First-principles data

Within DFT-r2SCAN, Fr₃YF₆ (No. 87) (remark: doubtful: two programs disagree under PBEsol) is found to have a hole effective mass (harmonic mean over directions) of 4.299 m0.